When rhombohedral MgS (R3m) is calculated with r²SCAN, the ∂Eg/∂p is 87.9 meV/GPa, the calculated band-gap deformation potential dE_g/d ln V is -5.27 eV, the calculated change in the smallest direct energy gap per unit volumetric strain is -5.27 eV and the bulk modulus under hydrostatic loading is 59.9 GPa. Experimentally, MgS (Fm-3m) has a bulk modulus of 78.9 GPa.

When monoclinic Cs2H6TeO6Cl2 (P21/c) is calculated with r²SCAN, the ∂Eg/∂p is 88.2 meV/GPa, the calculated band-gap deformation potential dE_g/d ln V is -1.66 eV, the calculated change in the smallest direct energy gap per unit volumetric strain is -1.68 eV and the bulk modulus under hydrostatic loading is 18.9 GPa.

We ran r2SCAN+rVV10 on C6H8F5NS (P-1) and found that its ∂Eg/∂p is -47.5 meV/GPa, its calculated band-gap deformation potential dE_g/d ln V is 0.65 eV, its calculated change in the smallest direct energy gap per unit volumetric strain is 0.66 eV and its bulk modulus under hydrostatic loading is 13.6 GPa.

We ran r2SCAN+U on orthorhombic BaLa2CrO5 (Immm) and found that its ∂Eg/∂p is -52.6 meV/GPa, its calculated band-gap deformation potential dE_g/d ln V is 6.11 eV, its calculated change in the smallest direct energy gap per unit volumetric strain is 5.96 eV, its logarithmic volume derivative of the magnetic moment is 0.16 and its bulk modulus under hydrostatic loading is 116 GPa.

When triclinic BaSr2Ge3O9 (P-1) is calculated with r²SCAN, the ∂Eg/∂p is 41.3 meV/GPa, the calculated band-gap deformation potential dE_g/d ln V is -2.82 eV, the calculated change in the smallest direct energy gap per unit volumetric strain is -2.82 eV and the bulk modulus under hydrostatic loading is 68.3 GPa.

When ilmenite CoMnO3 is calculated with r2SCAN+U, the ∂Eg/∂p is 6.8 meV/GPa, the calculated band-gap deformation potential dE_g/d ln V is -1.30 eV, the calculated change in the smallest direct energy gap per unit volumetric strain is -1.28 eV, the logarithmic volume derivative of the magnetic moment is 0.42 and the bulk modulus under hydrostatic loading is 193 GPa.

When C12H16CuN2O8 (P-1) is calculated with r2SCAN+rVV10, the ∂Eg/∂p is -162 meV/GPa, the calculated band-gap deformation potential dE_g/d ln V is 3.31 eV, the calculated change in the smallest direct energy gap per unit volumetric strain is 3.31 eV and the bulk modulus under hydrostatic loading is 20.4 GPa.

We ran r²SCAN on KSb2(PO4)(SO4)2 (P-1) and found that its ∂Eg/∂p is 20.6 meV/GPa, its calculated band-gap deformation potential dE_g/d ln V is -0.57 eV, its calculated change in the smallest direct energy gap per unit volumetric strain is -0.67 eV and its bulk modulus under hydrostatic loading is 27.8 GPa.

When La2NiTiO6 (P21/c) is calculated with r2SCAN+U, the ∂Eg/∂p is -6.0 meV/GPa, the calculated band-gap deformation potential dE_g/d ln V is 1.00 eV, the calculated change in the smallest direct energy gap per unit volumetric strain is 1.10 eV, the logarithmic volume derivative of the magnetic moment is 0.02 and the bulk modulus under hydrostatic loading is 167 GPa.

We ran r2SCAN+rVV10 on triclinic C9H16N2O3 (P-1) and found that its ∂Eg/∂p is -51.0 meV/GPa, its calculated band-gap deformation potential dE_g/d ln V is 0.72 eV, its calculated change in the smallest direct energy gap per unit volumetric strain is 0.76 eV and its bulk modulus under hydrostatic loading is 14.1 GPa.

When monoclinic C8H6Br2HgN4 (P21/c) is calculated with r2SCAN+rVV10, the ∂Eg/∂p is -216 meV/GPa, the calculated band-gap deformation potential dE_g/d ln V is 2.93 eV, the calculated change in the smallest direct energy gap per unit volumetric strain is 2.92 eV and the bulk modulus under hydrostatic loading is 13.5 GPa.

When monoclinic Ca2AlSbO6 (P21/c) is calculated with r²SCAN, the ∂Eg/∂p is 61.7 meV/GPa, the calculated band-gap deformation potential dE_g/d ln V is -11.3 eV, the calculated change in the smallest direct energy gap per unit volumetric strain is -11.7 eV and the bulk modulus under hydrostatic loading is 183 GPa.

We ran r2SCAN+U on Mg6ZnMnO8 (P4/mmm) and found that its ∂Eg/∂p is 19.2 meV/GPa, its calculated band-gap deformation potential dE_g/d ln V is -3.22 eV, its logarithmic volume derivative of the magnetic moment is 0.08 and its bulk modulus under hydrostatic loading is 168 GPa.

We ran r²SCAN on monoclinic BiNbO4 (C2/c) and found that its ∂Eg/∂p is 83.9 meV/GPa, its calculated band-gap deformation potential dE_g/d ln V is -3.14 eV and its bulk modulus under hydrostatic loading is 37.4 GPa.

We ran r²SCAN on triclinic Bi4Ir2O11 (P-1) and found that its ∂Eg/∂p is 4.8 meV/GPa, its calculated band-gap deformation potential dE_g/d ln V is -0.48 eV, its calculated change in the smallest direct energy gap per unit volumetric strain is -0.20 eV, its logarithmic volume derivative of the magnetic moment is 1.93 and its bulk modulus under hydrostatic loading is 99.6 GPa.

When monoclinic BaCa5Te6 (C2/m) is calculated with r2SCAN+rVV10, the ∂Eg/∂p is -69.4 meV/GPa, the calculated band-gap deformation potential dE_g/d ln V is 2.74 eV, the calculated change in the smallest direct energy gap per unit volumetric strain is 1.92 eV and the bulk modulus under hydrostatic loading is 39.6 GPa.

We ran r²SCAN on Ca2BiTaO6 (Cmc21) and found that its ∂Eg/∂p is -15.4 meV/GPa, its calculated band-gap deformation potential dE_g/d ln V is 0.86 eV, its calculated change in the smallest direct energy gap per unit volumetric strain is 0.55 eV and its bulk modulus under hydrostatic loading is 55.5 GPa.

When monoclinic KBiO2 (C2/c) is calculated with r²SCAN, the ∂Eg/∂p is -84.1 meV/GPa, the calculated band-gap deformation potential dE_g/d ln V is 2.31 eV, the calculated change in the smallest direct energy gap per unit volumetric strain is 2.31 eV and the bulk modulus under hydrostatic loading is 27.5 GPa.

We ran r2SCAN+U on rhombohedral Ag2Mn(BO3)2 (R-3) and found that its ∂Eg/∂p is 7.3 meV/GPa, its calculated band-gap deformation potential dE_g/d ln V is -0.92 eV, its calculated change in the smallest direct energy gap per unit volumetric strain is -0.72 eV, its logarithmic volume derivative of the magnetic moment is 0.49 and its bulk modulus under hydrostatic loading is 127 GPa.

When triclinic K4SnSb2F14 (P-1) is calculated with r²SCAN, the ∂Eg/∂p is -37.5 meV/GPa, the calculated band-gap deformation potential dE_g/d ln V is 1.02 eV, the calculated change in the smallest direct energy gap per unit volumetric strain is 1.02 eV and the bulk modulus under hydrostatic loading is 27.3 GPa.

We ran r²SCAN on triclinic Gd3Y13O24 (P1) and found that its ∂Eg/∂p is 18.3 meV/GPa, its calculated band-gap deformation potential dE_g/d ln V is -2.71 eV, its calculated change in the smallest direct energy gap per unit volumetric strain is -3.07 eV, its logarithmic volume derivative of the magnetic moment is 0.02 and its bulk modulus under hydrostatic loading is 147 GPa.

We ran r²SCAN on monoclinic Zn2P2S7 (C2) and found that its ∂Eg/∂p is -66.0 meV/GPa, its calculated band-gap deformation potential dE_g/d ln V is 1.91 eV, its calculated change in the smallest direct energy gap per unit volumetric strain is 2.37 eV and its bulk modulus under hydrostatic loading is 28.9 GPa.

We ran r²SCAN on monoclinic CsAu(SeO4)2 (C2/m) and found that its ∂Eg/∂p is 11.5 meV/GPa, its calculated band-gap deformation potential dE_g/d ln V is -0.21 eV, its calculated change in the smallest direct energy gap per unit volumetric strain is -0.23 eV and its bulk modulus under hydrostatic loading is 18.4 GPa.

When orthorhombic Ba3GaAs3 (Pnma) is calculated with r2SCAN+rVV10, the ∂Eg/∂p is -23.6 meV/GPa, the calculated band-gap deformation potential dE_g/d ln V is 0.97 eV, the calculated change in the smallest direct energy gap per unit volumetric strain is 0.66 eV and the bulk modulus under hydrostatic loading is 41.2 GPa.